Simulation summary

| crystal | symmetry | system | theory | remark | result |
|---|---|---|---|---|---|
| a-Al2O3/a-SiO2 stack | - | O atom (bonded to 1 Si at 1.68 Å and 2 Al at 1.89 to 1.91 Å; 2.6 Å from the defect's centre; 0.2 Å into the amorphous SiO2 from the interface) at an O vacancy with added H (charge +1; 1.1 Å into the amorphous Al2O3 from the interface) in a stack | HSE06 ΔSCF | atoms' shifts narrowly missed their lab check; one small model of the interface; includes this model's interface dipole | O 1s core-electron binding energy shift (ΔCEBE), zeroed at the interior average of the amorphous Al2O3 film without the defect 1.33 eV |
| As vacancy near the interface of Al0.25Ga0.75As strained in-plane to the GaAs(001) lattice | - | 7.8 Å into Al0.25Ga0.75As from interface no. 2, site having 1 Al and 3 Ga atoms as bonding partners | TASK | one site in one model; a metastable level in HSE06; not converged with the cell's size; the same calculation in HSE06 missed its lab check | -1/-2 CTL relative to the GaAs VBM 1.05 eV; -2/-3 CTL relative to the GaAs VBM 1.06 eV |
| gas-phase reaction W(OH)2Cl4 + H2O → W(OH)3Cl3 + HCl | - | - | ωB97M-V//ωB97X-D3(BJ) | - | Eckart κ(T) for the highest transition state at T = 100 °C 1.3; Eckart κ(T) for the highest transition state at T = 200 °C 1.2; Eckart κ(T) for the highest transition state at T = 300 °C 1.1; Eckart κ(T) for the highest transition state at T = 400 °C 1.1 |
| the gas-phase ligand exchange AlF3 + GeH4 → AlHF2 + GeH3F | - | - | ωB97X-D3(BJ) | - | d(Al–H) of the new bond in the first product 1.56 Å; Mayer bond order (MBO) of the newly formed Al–H bond in the first product 0.97; Hirshfeld charge of Al in the first product 0.72 e; interatomic distance R(Ge-F) of the newly created bond in the second product 1.75 Å; MBO(Ge–F) for the new bond in the second product 0.92; Ge Hirshfeld charge (product 2) 0.41 e |
| C-type yttrium sesquioxide | - | defect pair of a F atom occupying an O lattice site and a Zr atom occupying an Y lattice site (F_O–Zr_Y), charge +1, spin 1/2, on the Y site with 6 O at a mean 2.28 Å, about C1 symmetry, nucleus: O with 1 Zr at 2.25 Å and 3 Y at 2.29 to 2.34 Å, 2.25 Å from the atom with the most spin | r2SCAN on HSE06 geometries | - | Voronoi atomic spin population ρ 0.017 electrons |
| polar Pca2₁ HfO2 containing Sc on 6.25% of cation sites together with compensating O-site vacancies on 1.56% of O sites | - | polar-phase (001) in-plane lattice, ε_∥ = +1%, this phase in its lowest-energy epitaxial orientation, single quasirandom Hf30Sc2O63 supercell | r2SCAN+rVV10 | not checked against measurements | shortest pseudocubic lattice parameter 4.995 Å; intermediate pseudo-cubic cell parameter 5.069 Å; longest cell edge in the pseudocubic setting 5.276 Å |
| adsorbate-free W(110) | - | C atom (in C8H10O2Ru; bonded to 2 H, C and Ru; one of 2 alike) of the adsorbed product of the step Ru(dmbd)(CO)3 → Ru(dmbd)(CO)2* + CO* (dmbd = 2,3-dimethylbutadiene), at a coverage of 0.88/nm² | r2SCAN on r2SCAN+rVV10 geometries | the product may have lower forms | Bader atomic charge q(C) in the electronic ground state -0.14 e; full span of initial-state C 1s XPS shifts within the set of like atoms (highest − lowest) 0.09 eV |
| bare InP (110) substrate | - | O atom (bonded to H and O, and to In of the surface) of intact adsorbed H2O2, at a coverage of 0.68/nm² | r2SCAN ΔSCF on r2SCAN+rVV10 geometries | not checked against measurements; at best metastable, as a reacted form is lower | initial-state contribution to the O 1s core-level shift relative to O bonded to H and O in gaseous H2O2 1.15 eV |
| wurtzite aluminium nitride | P63mc, no. 186 | defect pair of a Sc atom occupying an Al lattice site and a Si atom occupying an Al lattice site (Sc_Al–Si_Al), charge 0, spin 1/2, about C1 symmetry, nucleus: Si with 4 N at 1.71 to 1.79 Å, part of the defect, 3.18 Å from the atom with the most spin | HSE | the isotropic part lacks core polarization | ²⁹Si Fermi contact term -35.7 MHz; anisotropic ²⁹Si hyperfine constant b (A∥ = a + 2b) -1.77 MHz |
| bare Pd(111) substrate | - | ordered monolayer of the thiol C12H26S (R-SH → RS* + ½ H2, R = dodecyl), 3.81 molecules/nm², 1 per cell | BEEF-vdW on rev-vdW-DF2 geometries | not checked against measurements; r2SCAN+rVV10's magnetism here may be an artefact | reaction energy per molecule relative to the uncoated surface and gas-phase molecules (negative = favorable) -1.92 eV; φ (uncoated substrate) 5.48 eV |
| 1 Ti_Mg + 1 V_Mg in 16-formula-unit rock-salt MgO | - | lowest-energy ordering found, zero-stress cell, space group I4/mmm, pseudocubic lattice parameters a ≤ b ≤ c, single domain at 0 K under fixed strain | DFT-LDA | not checked against measurements; r2SCAN+rVV10 misses the rise in permittivity seen in real (Be,Mg)O films | secant permittivity along b between ±1 MV/cm 12.9; field-induced polarization along b at 1 MV/cm 1.06 μC/cm2; stored energy density at 1 MV/cm along the b axis 0.53 J/cm³ |
| K atom dissolved interstitially in amorphous Ta50Si20N30 | - | starting positions at the largest voids, after relaxation, mean over sites | r²SCAN | not checked against measurements; a learned potential made the glass | solution energy with respect to elemental bulk K 3.06 eV |
| an N dangling bond (backed by two Al and one Ga) with added F near the interface of SiO2 on the polar faces of Al0.25Ga0.75N | - | 1.0 Å into the Al0.25Ga0.75N from interface 2, the N face, (000-1), of Al0.25Ga0.75N against SiO2 | HSE | one site in one model; the passivant doesn't stay bonded at the defect; the defect moves or rebonds away from this site | net spin polarization N↑ − N↓ in charge state -1 1 Bohr magnetons; nearest-neighbour distance of the F atom (F–Si), q = -1 1.842 Å; IAO partial charge on F (charge state -1) -0.51 e; largest Hirshfeld-projected spin on any one atom, an N atom, charge state -1 0.74 Bohr magnetons |
| formation of Ir(N(CH3)2)(CO)4 and SiH4 from IrH(CO)4 and SiH3N(CH3)2 by gas-phase ligand exchange | - | - | r2SCAN-D4 on a saddle from the learned potential OrbMol-v2 | not checked against measurements; DFT didn't confirm this saddle | singlet transition-state energy without ZPE relative to the free reactants 233.5 kJ/mol |
| In-Ga-Zn oxide (amorphous, 2:3:1 metal atomic ratio) | - | O atom (neighbours Ga at 1.82 Å (which has 4 O), Ga at 1.83 Å (4 O), In at 2.32 Å (6 O)), quenched sample no. 5, free of defects, convolved with a 1 eV broadening function, energies calibrated on the observed peak of ZnO | r2SCAN with half a core hole | not checked against measurements; a learned potential made the glass | σ_peak (O K-edge absorption, 1st of 3 peaks) 1.02 Mb; absolute height of the 2nd of 3 peaks in the oxygen K-edge absorption spectrum 1.03 Mb; peak absorption cross section σ_peak at the oxygen K edge (3rd peak out of 3) 1.26 Mb |
| β-phase Si3N4 (0001) surface with areal densities of 6.0 NH2/nm² and 6.0 NH/nm² | - | band of the Si-N stretch of NH2 bonded to Si (mixed with the motion of the slab's own bonds; 6 modes per cell) at the reacting site after the step N-H* + MoF6 → N-MoF5* + HF, slab model with a cell area of 1.5 nm² | rev-vdW-DF2 | such values missed their lab check in r2SCAN+rVV10; other bonds also changed, which the equation doesn't show; the product may have lower forms | intensity-weighted mean harmonic frequency 842 cm⁻¹ |
| clean (100) surface of aluminum | - | one impact of a neutral 50 eV Ar atom, normal incidence, aimed 0.1 Å from the topmost Al atom, impact parameters 0.10 Å to top-layer Al and 1.90 Å to Al lying 2.1 Å below the top, slab temperature 0 K, depth measured from the topmost host atom (negative above it) | r2SCAN molecular dynamics | one trajectory, not a mean | ΔE_pot at 31.5 fs 10.56 eV; ΔE_pot at 61 fs 25.17 eV; ΔE_pot at 146.3 fs 13.37 eV; ΔE_pot at 196.9 fs 7.74 eV; ΔE_pot at 215.8 fs 7.23 eV; ΔE_pot at 253.5 fs 5.61 eV |
| PtSSe-on-PtS2 heterobilayer at a fractional upper-layer shift of 7/12 of the long unit-cell diagonal from the AbC CbA registry, PtSSe ordered Se-Pt-S bottom to top | - | site labels read bottom to top with capitals for anions, layers strained to one common lattice, AbC AcB stacking at 1/3 | r2SCAN+rVV10 | not checked against measurements | energy measured from that of the AbC AcB stacking sequence 20.75 meV per unit cell; interlayer spacing d (between the facing atomic planes) 3.102 Å; Δφ (electrostatic potential in vacuum, above minus below) -635.2 mV |
| aqueous HF etching of the Ge-O bond in a Ge(GeH3)(OH)2-OGeH3 cluster modelling native germanium oxide | - | associative pathway, 3 additional explicit waters, etchant concentration 1 mol/L | r2SCAN-D4/SMD//B3LYP-D4 | this method missed its lab check; in ωB97M-V/SMD it lies below a neighboring minimum, so is no barrier from that side | relative Gibbs energy of TS2 (2 H transfers, 25 °C, separated reactants = 0) 33.6 kJ/mol; Gibbs free energy change at 25 °C from the isolated reactants to the third transition state (transfer of hydrogen) 33.9 kJ/mol |
| BiSbTe3 | P2/m, no. 10 | Ag atom occupying a Sb lattice site (Ag_Sb), ordered alloy, chemical potentials referenced to the elemental phases | HSE | an unsure finite-size correction; not checked against measurements | formation energy ΔE_f with the Fermi level at the center of the bandgap -0.02 eV; equilibrium charge state for a mid-gap Fermi level -2 e; ΔE_f(q = -2) with the Fermi energy at the VBM 0.61 eV |
| baddeleyite-type hafnium(IV) oxide | - | defect pair of a F atom occupying an O lattice site and an Y atom occupying a Hf lattice site (F_O–Y_Hf), charge +1, spin 1/2, on the O site with 3 Hf at a mean 2.08 Å, about C1 symmetry, nucleus: F with 2 Hf at 2.11 to 2.26 Å and 1 Y at 2.23 Å, part of the defect, 2.82 Å from the atom with the most spin | HSE | - | Voronoi atomic spin population ρ 0.001 electrons; site-projected net spin of p character (PAW sphere) 0.001 electrons |
| *Al(CH2CHCH2)I → *AlI + *CH2CHCH2 on the Al-terminated (10-11) facet of Ni2Al3 | - | - | harmonic transition-state theory on RPBE//rev-vdW-DF2 | - | log10 of the rate constant of the forward reaction in s⁻¹ at 200 °C 5.9; log10 of the rate constant of the forward reaction in s⁻¹ at 300 °C 7.3; log10 of the rate constant of the forward reaction in s⁻¹ at 400 °C 8.2; log10(k_rev/s⁻¹) at 300 °C, per site at unit coverages 2.8 |
| adsorbate-free Mo(110) | - | band of the in-plane vibration of H bonded to three Mo (mixed with the up-and-down vibration of H bonded to three Mo; the lower in wavenumber of 2 such; one mode per cell) at the reacting site before the step NMe2* + H* → HNMe2 (earlier: HNMe2 dissociates at a bond to H), slab model with a cell area of 1.1 nm² | r2SCAN+rVV10 | - | relative weight of the specified vibration in the band 76 % |
| nitrided SiO2 layer on (001)-oriented Si | - | Si dangling bond (backed by three O) with added OH (charge 0; 5.4 Å into the amorphous SiO2 from the interface; nearest its centre are O at 0.4 Å, H at 1.0 Å and Si at 1.3 Å) in a stack | PBEsol on HSE06 geometries | atoms' shifts narrowly missed their lab check; one small model of the interface | defect-induced Si 2p core-level binding energy shift (initial-state approximation, single atom at 3.4 Å from the defect centre, higher-valued of 2 groups there) 0.09 eV; defect-induced initial-state Si 2p CLS of a single atom at 3.5 Å from the centre of the defect -0.02 eV; change in O 1s binding energy on introducing the defect (initial-state model, 2-atom average at 3.6 Å from the defect centre) -0.03 eV; defect-induced initial-state Si 2p CLS of a single atom at 3.6 Å from the centre of the defect 0.21 eV; defect-induced initial-state Si 2p CLS of a single atom at 3.9 Å from the centre of the defect -0.01 eV |
| Ni at an Al site of the [-111] Σ7 (321) symmetric tilt grain boundary in RuAl with the CsCl structure | - | area per solute atom of 1.00 nm² | RPBE | not checked against measurements | E_seg at the most stable segregation site, relative to a substitutional site in bulk RuAl (negative if bound) -0.29 eV |
| Rh(CH2CHCH2)(CO)2* → Rh(CH2CHCH)(CO)2* + H* on Rh(211) precovered with 7.5 CO/nm² | - | periodic surface cell of 1.07 square nanometres | rev-vdW-DF2 | this method missed its lab check on clean surfaces' barriers; the barrier may be too high, as the path starts above the reactants' lowest state; the layer rearranges into a higher form than its reference, and a lower one may exist; it binds differently on the clean surface | change in apparent activation energy relative to the clean surface, both measured from the gas phase 2.08 eV |
| single zinc adatom at an A-type step, with its square microfacet, on Ag(111) | - | - | r2SCAN+rVV10 | - | distance to the nearest Ag atom at the step's foot 2.59 Å; Bader charge at the step's foot 0.23 e; size of the Hirshfeld local spin moment at the step foot 0.00 Bohr magnetons |
| Mg-doped t-HfO2 (P42/nmc) with 3.12% cation substitution, 1.56% charge-compensating and 1.56% uncompensated O vacancies per O site | - | fully relaxed, single Hf31MgO62 SQS | HSE | the same calculation in r2SCAN+rVV10 missed its lab check; the tetragonal cell is distorted, and is tetragonal only on average; the cell is held, and may deform if free; linear only in small fields; functionals disagree widely | mean strain-clamped static permittivity, electronic plus ionic 61.5; minimum principal value of the static relative permittivity tensor at fixed strain 18.9; intermediate principal static dielectric constant (strain-clamped) 50.2; ε_max^S (static, largest principal value) 115.6 |
| In-Ga-Zn oxide (amorphous, 5:1:6 metal atomic ratio) | - | In atom (with a share of the trapped electrons; neighbours O at 2.13, 2.24, 2.32 and 2.38 Å; nearest metal In at 2.84 Å; 3.28 Å from the defect) at interstitial H (charge -1; as a hydroxyl; nearest metals In at 2.7 Å, Zn at 2.7 Å, Ga at 2.8 Å, Zn at 2.8 Å and Zn at 3.3 Å) | HSE06 on r2SCAN geometries | such values missed their lab check, which had only other elements; a learned potential made the glass; it may ionize in a larger cell; metals trap two of the electrons, and in HSE06 such forms are almost never as stable as charge +1 | C_Q (e²qQ/h) of ¹¹⁵In -326 MHz; quadrupolar asymmetry 0.42 |
| α-cristobalite SiO2(101) terminated by 4.9 non-geminal single silanol groups per nm² | - | reaction O-H* + O-ZrCl3* → (O)2ZrCl2* + HCl (later ligand exchange; following O-H* + ZrCl4 → O-ZrCl3* + HCl; the grafted Zr is bonded to one O and one OH of the surface), 1.63 nm² simulation cell | transition-state theory on rev-vdW-DF2//r2SCAN+rVV10 | r2SCAN+rVV10 missed its lab check on barriers; the products lie above the transition state | log10[k(100 °C)/s⁻¹] 6.5; log10[k(200 °C)/s⁻¹] 7.9; log10[k(300 °C)/s⁻¹] 8.8; log10[k(400 °C)/s⁻¹] 9.4 |
| non-crystalline In-Zn oxide of metal composition In:Zn = 1:5 | - | O atom (of those within 4 Å) whose 1s level changes most at an O vacancy (charge 0) | r2SCAN ΔSCF | not checked against measurements; a learned potential made the glass; some sites may ionize in a larger cell; some sites include a lasting rearrangement of the glass | mean O 1s binding energy of 24 sites minus that of all O atoms in the defect-free film -0.02 eV; O 1s BE shift vs. the defect-free film's O mean (lowest of 24 sites) -0.66 eV; O 1s chemical shift with respect to the average O 1s binding energy in the defect-free film, highest of 24 sites 0.54 eV; 1σ spread of the O 1s core-level binding-energy shift over 24 sites 0.34 eV; average O 1s BE shift for the 9 sites with 1 In and 3 Zn nearest neighbors (vs. the O mean in the defect-free film) -0.01 eV; O 1s core-level shift (CLS) averaged over the 8 sites with 4 Zn as bonded neighbours and referenced to the mean O binding energy in the defect-free film 0.12 eV |
| m-HfO2 (P21/c) with 6.25% S on the anion sublattice | - | fully relaxed Hf32O60S4 supercell | r²SCAN | not checked against measurements | energy referenced to the polar Pca21 structure -76.9 meV per formula unit |